## La2Ni4Ge3As (space group P4mm)
r²SCAN results
electronic DOS at the Fermi energy: 0.65 per eV per atom

## tetragonal C4H6CuN3 (space group I-42d)
r2SCAN+rVV10 results
principal EFG component Vzz at the Cu site: 16.5 ×10²¹ V/m²
copper electric field gradient (EFG) asymmetry parameter: 0.19
abs(CQ) for Cu: 87.9 MHz
highest NQR transition frequency for Cu: 44.2 MHz

## orthorhombic intermetallic Sc6CoGa5 (space group Cmmm)
r²SCAN results
V/N: 18.2 Å^3/atom

## trigonal Rb3ScAs2O8 (space group P-3m1)
r2SCAN + SOC results
VB spin splitting: 0.00 meV
spin-splitting parameter α of the valence band: 0.00 eV Å
spin splitting ΔCB: 0.00 meV
coefficient α of the linear-in-k spin splitting in the conduction band: 0.00 eV Å